Th diffusion along the coincidence interface of Ir(111) with two sheets of graphene, matched at 13:16 surface cells, rotated by 13.9°, graphene strained by -0.5% and -0.5% by RPBE+D4 (remark: the same calculation in r2SCAN missed its lab check; an idealized interface; its electronic state is unsure; its dispersion energy is unsure) -> segregation energy from its most stable site in bulk Ir (negative if bound) -4.61 eV
C-decorated Σ9 (114)[1-10] symmetric tilt grain boundary in fcc Ir, 0.8 solute atoms per nm² by r2SCAN (remark: this method missed its lab check; a lower structure may exist) -> segregation energy from its most stable site in bulk Ir (negative if bound) (most stable site) -1.83 eV
Al diffusion along the Ir(111)/Si-terminated 3C-SiC(111) coincidence interface, matched at 4:3 surface cells, rotated by 30°, SiC strained by 1.9% and 1.9% by PBEsol (remark: the same calculation in r2SCAN missed its lab check; an idealized interface) -> segregation energy from its most stable site in bulk Ir (negative if bound) -0.29 eV